A silicon vacancy defect complexed with silicon-site phosphorus in 4H-SiC (on the hexagonal site of Si and the quasi-cubic site of Si, net spin 1 μB at charge -2 and 0 μB at charge -3) was studied in r2SCAN (remark: such values missed their lab check), where its Franck–Condon shift d_FC in charge state -2, from the geometry of charge state -3 equals 0.28 eV, its Huang–Rhys factor S for relaxation in charge state -2 from the geometry of charge state -3 equals 3.6, its accepting-mode phonon energy ħΩ for charge state -2, along the -2/-3 configuration coordinate equals 65 meV, its Franck–Condon shift d_FC in charge state -3, from the geometry of charge state -2 equals 0.35 eV, its Huang–Rhys factor S for relaxation in charge state -3 from the geometry of charge state -2 equals 4.3 and its accepting-mode phonon energy ħΩ for charge state -3, along the -2/-3 configuration coordinate equals 73 meV.
Within HSE06, an oxygen vacancy defect complexed with hafnium-site silicon in baddeleyite-type HfO₂ (on the O site with 3 Hf neighbours at a mean 2.08 Å, net spin 0 μB at charge -2 and 1 μB at charge -3, in a metastable form at charge -3) (remark: it has rearranged away from the named sites; one charge is never the lowest (negative U); from an extrapolated curve; such values missed their lab check) is found to have a Franck–Condon shift d_FC in charge state -3, from the geometry of charge state -2 of 0.90 eV and a Huang–Rhys factor S for relaxation in charge state -3 from the geometry of charge state -2 of 35.